DFT results

With PBEsol ΔSCF on r²SCAN+rVV10 geometries, we obtain for a surface O atom (bonded to Ir, and to C of the adsorbate; 0.9 Å above the adsorbate-free surface's top heavy atom) beside intact adsorbed CF on Ir(111), with a quarter layer of O in fcc hollows (2×2) (coverage 0.98 per nm²) (remark: its lab check passed, but had no case like this; at best metastable, as a reacted form is lower; a bond of the surface opens) a core-level O 1s binding energy (from the Fermi level, calibrated to one measured line) of 531.17 eV.
With transition-state theory on HSE06-D3(BJ)//r²SCAN+rVV10, we obtain for the reaction Mo(CO)6 → Mo(CO)5* + CO at a full inhibitor layer of benzotriazole (bound by benzotriazole + OH* → C6H4N3* + H2O; 3.6 per nm²) on amorphous Al2O3 surface bearing 7.2 OH groups per nm² (cell footprint 1.11 nm², gas pressure set to 10 Pa) (remark: not checked against measurements; from a constrained structure, not a true saddle; one patch of a glass that a learned potential made; the slab has a lower form; with estimated vibrations) a log10 of the rate constant of the reaction from the adsorbed state in s⁻¹ (250 °C) of -48.6.
With optB88-vdW//rev-vdW-DF2, we obtain for the surface step CHCHC* + O* → CCHC* + OH* on the (111) face of rhodium (remark: not checked against measurements) a reaction energy (each species adsorbed separately) of 0.57 eV.
With r²SCAN, we obtain for polar orthorhombic (Pca21) HfO2 (stress-free) a lattice constant a of 5.247 Å, a lattice constant b of 5.030 Å and a lattice constant c of 5.059 Å.